First-principles data

OH-terminated amorphous SiO2 (4.1 OH nm⁻²), band of the Si-O stretch of O bonded to Hf and Si (mixed with the Si-O stretch of OH bonded to Si; antisymmetric Hf-O stretch of O bonded to Hf and Si; the lower in wavenumber of 2 such; one mode per cell) at the reacting site after the step O-H* + O-HfCl3* → (O)2HfCl2* + HCl (earlier: HfCl4 binds at O-H and loses Cl as HCl), cell area 1.5 nm² | rev-vdW-DF2 (remark: one small patch, and a learned potential made the glass; the product may have lower forms) | mean bond distance of the stretching bonds 1.628 Å
OH-terminated amorphous InGaZnO4 (6.9 OH nm⁻²), band of the antisymmetric C-H stretch of CH2 bonded to C and N (2 modes per cell) at the reacting site before the step O-H* + O-SiH2(NEt2)* → (O)2SiH2* + HNEt2 (earlier: SiH2(NEt2)2 binds at O-H and loses NEt2 as HNEt2), cell area 1.2 nm² | GGA-PBEsol (remark: one small patch, and a learned potential made the glass) | mean bond distance of the stretching bonds 1.107 Å